Within ωB97X-D3(BJ), gaseous ZrCl4(OMe2) (name: tetrachloro(dimethyl ether)zirconium) is found to have a Hirshfeld charge of the zirconium atom of 0.57 e, a min. signed Hirshfeld charge on one Cl atom of -0.21 e, a most positive stockholder (Hirshfeld) charge of any Cl atom of -0.19 e and a Hirshfeld charge on the dimethyl ether ligand of 0.21 e. Within HSE06-D3(BJ)//r²SCAN+rVV10, the reaction O-Hf(NEtMe)3* + glycol → O-Hf(NEtMe)2(OCH2CH2OH)* + HNEtMe (co-reactant's ligand exchange; following O-H* + Hf(NEtMe)4 → O-Hf(NEtMe)3* + HNEtMe; the grafted Hf is bonded to one O and one OH of the surface) on α-cristobalite SiO2(101) with 4.9 single silanols per nm² (1.63 nm² cell) (remark: not checked against measurements) is found to have a reactant adsorption energy (negative if bound) of -0.99 eV, an E(separated products) − E(separated reactants) of -0.87 eV, an E(separated products, best site found) − E(separated reactants) of -1.27 eV, a product-complex energy relative to the separated reactants (products adsorbed, not yet desorbed) of -1.81 eV and an energy of desorption of the gaseous product of 0.94 eV. Within r²SCAN, an ordered alloy with antimony at a site fraction x = 1/8 on the nitrogen sublattice of AlN in P63mc, No. 186 (hexagonal wurtzite, P3m1-symmetric Al8N7Sb cell with no net charge, stretched along [0001], free of lateral and shear stress) is found to have a bond distance r_Al–N (bond with the largest elongation, ε_tensile = 0%) of 1.990 angstrom, a bond distance r_Al–N (bond with the largest elongation, ε_tensile = 1%) of 2.007 angstrom, a bond distance r_Al–N (bond with the largest elongation, ε_tensile = 2.5%) of 2.034 angstrom, a bond distance r_Al–N (bond with the largest elongation, ε_tensile = 5%) of 2.097 angstrom, a bond distance r_Al–N (bond with the largest elongation, ε_tensile = 7.5%) of 2.191 angstrom and a bond distance r_Al–N (bond with the largest elongation, ε_tensile = 8.8%) of 2.278 angstrom. the reaction AlH2(iPr-amd)* → AlH2* + iPr-amd* on Al/Co-terminated CoAl(110) (iPr-amd: N,N'-diisopropylacetamidinate) was studied in rev-vdW-DF2 (remark: this method missed its lab check; only an estimate, as no saddle converged; further bonds break past the saddle), where its barrier height from the adsorbed reactant to the transition state equals 3.45 eV and its apparent activation energy relative to the gas-phase reactant equals -0.47 eV. An ordered monolayer of the alkyne C8H6 (R-C≡CH → RCC* + ½ H2, R = phenyl) on unmodified tungsten (110) (Γ = 4.72 molecules nm⁻², 2/cell) was studied in optB88-vdW on rev-vdW-DF2 geometries (remark: not checked against measurements), where its average reaction energy per adsorbate (uncoated surface and gas as reference, negative = favourable) equals -3.88 eV. Within B3LYP-D4/C-PCM with no outer waters, [PbCl4(H2O)]2- in aqueous media (roughly square pyramidal, singlet) is found to have a highest vibrational wavenumber in the harmonic approximation of 3563 cm^-1. Within r²SCAN+rVV10, rutile-structured TiO2 with 1 indium substituted for titanium and 1 interstitially incorporated lithium per 8 formula units (minimum-energy configuration among those examined, symmetry P1, at zero applied stress) (remark: not checked against measurements) is found to have an In-site ECoN of 6, a largest deviation of In from its ideal lattice site of 0.01 angstrom, a largest deviation of O from its ideal lattice site of 0.27 angstrom, a mean distance between lithium and its coordinating neighbours of 1.935 angstrom, a shortest bond distance involving lithium of 1.825 angstrom and a Li-site ECoN of 5. The reaction Ru(dmbd)(CO)2* + H2 → Ru(dmbd)(CO)(H2)* + CO on amorphous HfO2 with 6.7 OH per nm², carrying the product of Ru(dmbd)(CO)3 → Ru(dmbd)(CO)2* + CO (1.19 nm² cell) was studied in HSE06-D3(BJ)//r²SCAN+rVV10 (remark: not checked against measurements; a higher saddle may lie on the way; one patch of a glass that a learned potential made; the ligand could probably leave far faster unaided; the precursor's own reaction is doubtful; the saddle covers only part of the step), where its activation barrier from the adsorbed state equals 1.46 eV and its TS energy relative to separated reactants equals 1.36 eV. an interstitial O2 in amorphous InGaZnO_x (In:Ga:Zn = 2:1:2) (next to a cavity, relaxed structure at charge 0: triplet O2 bound to Zn through one O at 2.45 Å, second O not metal-bound) was studied in HSE06 (relaxed in HSE06) (remark: a learned potential made the glass; not checked against measurements, and a related check on crystals missed; one site in one model), where its (-1/-2) level's depth below the conduction band minimum equals 0.27 eV. N occupying the oxygen site in underdense a-InGaZnO4 (ρ = 5.24 g cm⁻³) (O site originally coordinated by Ga (1.83 Å), Zn (1.98 Å) and In (2.05 Å), EF at the CBM, referenced to ½N2 and ½O2) was studied in HSE (remark: a learned potential made the glass; not checked against measurements, and a related check on crystals missed; one site in one model), where its E_f (q = +1) equals 6.52 eV and its E_f (q = -1) equals 3.67 eV. Within r²SCAN+rVV10, an O atom (bonded to C and Ti, and to Si of the surface; one of 2 alike) of intact adsorbed Ti(OMe)4 on pristine p(2×2)-reconstructed Si(100) with buckled dimers (coverage = 0.85/nm2) is found to have a bond length d(O-C) of 1.44 angstrom, a bond length d(O-Ti) of 2.09 angstrom, a distance from adsorbate O to the bonded surface Si atom of 1.78 angstrom and a height along the surface normal, measured from the adsorbate-free slab's topmost heavy atom of 1.2 angstrom. Within ωB97M-V//PBE0-D3(BJ), the gas-phase reaction Ca(Me-amd)2 → Ca(Me-amd) + Me-amd (Me-amd: N,N'-dimethylacetamidinato) (remark: not checked against measurements) is found to have a ΔH_diss(298 K) of the bond of 426.7 kJ mol⁻¹, a Gibbs free energy of reaction at 298 K and 1 bar of 370 kJ mol⁻¹, a Gibbs free energy of reaction at 500 K and 1 bar of 328 kJ mol⁻¹ and a Gibbs free energy of reaction at 700 K and 1 bar of 288 kJ mol⁻¹. Within rev-vdW-DF2, 4L-MoSe2 with an AbA–BcB–CaC–AbA stacking sequence (anions in capital letters, lowest plane first, gate-doped equally from both sides, carrier distribution at 300 K, atoms not allowed to move) (remark: not checked against measurements) is found to have a proportion of carriers residing in layer 3 from the bottom for a total sheet hole density of 1×10¹³ cm⁻² of 0.47, a proportion of carriers residing in layer 4 from the bottom for a total sheet hole density of 1×10¹³ cm⁻² of 0.22, a proportion of carriers residing in layer 1 from the bottom for a total sheet hole density of 0.3×10¹³ cm⁻² of 0.03, a proportion of carriers residing in layer 2 from the bottom for a total sheet hole density of 0.3×10¹³ cm⁻² of 0.24, a proportion of carriers residing in layer 3 from the bottom for a total sheet hole density of 0.3×10¹³ cm⁻² of 0.51 and a proportion of carriers residing in layer 4 from the bottom for a total sheet hole density of 0.3×10¹³ cm⁻² of 0.22. As on Ge's site next to a vacancy of Ge in rutile GeO2 in P42/mnm (charge -3, atom: As with 6 O at 1.71 to 1.95 Å, part of the defect) was studied in r²SCAN, where its As Bader charge q (ground state) equals 2.78 e. Within HSE06-D3(BJ)//r²SCAN+rVV10, the reaction GeH4 → GeH3* + H* (with the H going to the surface's O) on amorphous Al2O3 film surface with an areal OH density of 7.2/nm² (A = 1.11 nm² per cell) (remark: r2SCAN+rVV10 missed its lab check on barriers; includes a surface proton's move; one patch of a glass that a learned potential made; the slab has a lower form) is found to have an activation barrier from the adsorbed state of 1.59 eV. Within ωB97X-D3(BJ), gaseous MoF2Cl3 (name: trichlorodifluoromolybdenum) is found to have a Hirshfeld charge of the molybdenum atom of 0.84 e, a Hirshfeld atomic charge of each F of -0.17 e, a min. signed Hirshfeld charge on one Cl atom of -0.20 e, a most positive stockholder (Hirshfeld) charge of any Cl atom of -0.10 e, a spin population (Hirshfeld) of the molybdenum atom of 0.75 and a Hirshfeld spin population ρ_spin of each F of 0.00. Within r²SCAN+rVV10, Ru/Co(0001) (single adatom, B step, triangular microfacet) (remark: this method missed its lab check on metal adatoms) is found to have an adatom binding energy at the foot of the step, relative to the free atom (negative if bound) of -5.829 eV. Within ωB97M(2)//PBE0-D3(BJ), the gas-phase reaction Ir(EtCp)(cod) → Ir(cyclo[C(CH2)CHCHCHCH])(cod) + CH3 (cod: 1,5-cyclooctadiene) (remark: not checked against measurements) is found to have a ΔrH(298 K) of 344.8 kJ mol⁻¹. Within RPBE//rev-vdW-DF2, the reaction H2* → 2 H* on Ru(0001) precovered with 5.9 C2H5 per nm² (1.02 nm² cell) (remark: a stray imaginary mode, so a lower structure may lie near; an adsorbed state may be short-lived; getting through the layer probably has a higher barrier; no saddle, as the path falls straight to the products) is found to have a ΔE_max of the proposed path vs. adsorbed reactant of 0.15 eV. Within r²SCAN, gallium diffusing interstitially in cubic diamond (C) (path: the lowest for long-range travel along one line, charge +1) (remark: a rival form or path lies close; it may have changed its form; this method missed its lab check) is found to have an activation energy for migration in the most favorable orientation, (001) biaxial strain of -2% of 3.819 eV. the gas-phase dissociative ionization e⁻ + AlH(SH) → AlH + SH⁺ + 2 e⁻ was studied in r²SCAN-D4//ωB97X-D3(BJ) (remark: not checked against measurements), where its 0 K thermochemical limit for the reaction equals 13.30 eV. an extra F atom in amorphous WSi2 (in one cell, at the most stable site, with nearby atoms Si 1.73, Si 2.36, Si 2.45 Å away, without zero-point energy) was studied in r²SCAN (remark: not checked against measurements; a learned potential made the glass), where its dissolution energy per atom from gaseous F2 at the most stable site equals -2.80 eV. Rhenium incorporated on the gallium sublattice (Re(Ga)) in beta-Ga2O3 in C2/m, No. 12 (at the 4i position with 6 O nearest neighbours at 2.00 Å on average) was studied in DD-RSH-CAM, where its zero-phonon line (ZPL) for electron capture at q = +2 equals 3.29 eV, its reorganization energy for electron capture by the q = +2 defect equals 1.11 eV, its mean energy of the phonons coupled to electron capture by a center of charge +2 equals 89 meV, its lower bound on the Huang–Rhys factor S for electron capture in charge state +2 equals 12.5, its classical electron capture barrier for charge state +2 equals 1.07 eV and its peak emission energy Eem for electron capture at charge +2 (if radiative) equals 2.18 eV. Within r²SCAN-D4/SMD//B3LYP-D4, the aqueous oxidation of the Ge-H bond of Ge(SiH3)2(OH)-H (a cluster model of SiGe) by H2O2 (3 further explicit waters, etchant at 1 mol/L, one-step oxidation) (remark: this method missed its lab check; the change with temperature is unreliable; B3LYP-D4 and ωB97M-V disagree, so the saddle may be misplaced; ωB97M-V's barriers for Ge and SiGe are far above those from measured etch rates) is found to have a log10 of the Eyring rate constant per bond (s⁻¹) at 80 °C and 1 M etchant of 0.0. Within B2GP-PLYP-D3(BJ)//ωB97X-D3(BJ), the gas-phase dissociative ionization e⁻ + Mo(NtBu)2Br → Mo(NtBu)Br⁺ + NtBu + 2 e⁻ (remark: not checked against measurements; spin-contaminated) is found to have a 0 K thermochemical limit for the reaction of 12.12 eV. gaseous OsS3⁺ (doublet, cation of: osmium trisulfide) was studied in ωB97X-D3(BJ), where its zero-point energy equals 0.141 eV. Within HISS, interstitial H near the interface of Al2O3 on As-terminated In0.5Ga0.5As(001) (1.6 Å into the In0.5Ga0.5As from interface 2, the lower As-terminated (001) face of In0.5Ga0.5As against Al2O3, bonded to 1 As at charge +1, bonded to 1 As at charge -1) (remark: one site in one model; a metastable level in HSE06; its depth differs with its charge; the same calculation in HSE06 missed its lab check) is found to have a 0/-1 CTL relative to the In0.5Ga0.5As VBM of 0.63 eV. the aqueous cleavage of the Ge-Cl bond of Ge(OH)3-Cl by HF with H3O⁺ (3 further explicit waters, etchant at 1 mol/L, its parts already together, associative path) was studied in ωB97M-V/SMD//B3LYP-D4 (remark: this method missed its lab check; the change with temperature is unreliable), where its Gibbs free energy barrier at 80 °C (largest rise from the reactants or any preceding minimum) equals 54.9 kJ mol⁻¹ and its lg(k/s⁻¹) per bond from Eyring theory at 80 °C and c(preassociated etchant) = 1 mol/L equals 4.7. the gas-phase dissociative electron attachment e⁻ + BMe2(OtBu) → BMe2 + OtBu⁻ was studied in PBE0-D3(BJ)//ωB97X-D3(BJ) (remark: not checked against measurements), where its 0 K thermochemical limit for the reaction equals 3.88 eV. Within CCSD(T)//PBE0-D3(BJ), the gas-phase reaction Al(Me-amd)(C2H5)2 → Al(C2H5)2 + Me-amd (Me-amd: N,N'-dimethylacetamidinate) (remark: not checked against measurements; the program warned about an electronic state) is found to have a ΔrH(298 K) of 522.5 kJ mol⁻¹. Iron incorporated on the tin sublattice (Fe(Sn)) in rutile SnO2 in P42/mnm, No. 136 (charge +1, spin 3/2, about D2h symmetry, nucleus: Sn with 6 O at 2.06 to 2.08 Å, 5.74 Å from the atom with the most spin, mean of 8 alike) was studied in DD-PBE0 on HSE06 geometries (remark: the ground state is unsure), where its Voronoi spin population of the atom equals 0.000 electrons. Within r²SCAN+rVV10, an unsupported 2-cation-layer Hf0.5Zr0.5O2 (010) slab cleaved from the antipolar Pbca phase (Miller indices referred to a 10.0 × 5.2 × 5.1 Å cell, alternating Hf and Zr planes, clean surface) (remark: not checked against measurements) is found to have a ΔE_bulk of the parent phase relative to the m-phase (P21/c) of 21.6 meV per cation.